pristine W(110) compared to a-SiO₂ with a surface OH density of 4.1 per nm², initial uptake of Hf(NO3)4 with no inhibitor, partial pressure of the precursor: 10 Pa by transition-state theory on r²SCAN+rVV10 (no better than guessing on published processes) (remark: this method missed its lab check on sticking probabilities; first steps on ideal surfaces, not a film's selectivity; one patch of a glass that a learned potential made; the limits are for a further step that takes 1 s or no time; the slab has a lower form; this approach missed its lab check on selectivity; uptake on W(110) may be too high) -> lower estimate of log10 of the relative uptake rate, W(110) vs. SiO₂, at T = 150 °C 0.0, orders of magnitude by which uptake on W(110) is faster than on SiO₂ at 150 °C, upper limit 1.8